the copper (111) surface was studied in r²SCAN+rVV10, where its εd − EF of surface-layer Cu equals -2.63 eV.